First-principles data

PBEsol gives Ba$_{2}$SrMgSi$_{2}$ (space group Pmc2$_{1}$) a bulk modulus of 33 GPa.
HSE06 predicts that a (110)-oriented surface of Pd$_{5}$Ge (space group C2/m) (8.9 Å thick) has a calculated band gap of 0.00 eV.
MACE-MPA-0 (machine-learned potential) predicts that KSrBi (space group P6$_{3}$/mmc) has a formation energy of -0.67 eV per atom.
r2SCAN+D3(BJ) predicts that a (010)-oriented surface of Ba$_{3}$MgGe$_{2}$ (space group Ibam) (7.7 Å thick) has a surface energy of 0.52 J/m².
HSE06 predicts that Ga on the Tl site in AuTlS$_{2}$ (space group P4/mbm) (substitution level 1/8) has a calculated widest gap near the Fermi level of 0.544 eV and a calculated gap between filled and empty levels of 0.544 eV.
HSE06 predicts that Sb substituting for Sn (site 2 of 2) in PbSn4Te5 (space group C2/m) (1 in 12) has a calculated gap between filled and empty levels of 0.000 eV.
r2SCAN predicts that a neutral interstitial B atom in Zr$_{4}$RhCo (space group I422) (24-atom supercell) has a density of states within about 0.4 eV of the Fermi level of 0.997 states/eV per atom.
EAM (force field) gives CoNiCuAl (space group F$\bar{4}$3m) a bulk modulus of 119 GPa.
HSE06 gives a (010)-oriented surface of Sc$_{2}$Pt$_{4}$AlSi (space group Amm2) (8.8 Å thick) a calculated band gap of 0.00 eV.
PBEsol gives Mg2Cd3Se2Te3 (space group I-4m2) a lowest optical phonon at the zone centre (negative if imaginary) of 31.95 cm⁻¹.
r2SCAN predicts that Ca4Ag4BiSb3 (space group Pm) has a volume of 25.4 Å³ per atom.
PET-OMat-S (machine-learned potential) predicts that Ru$_{3}$Co$_{6}$Cu$_{5}$ (space group P3m1) has a formation energy of 0.14 eV per atom.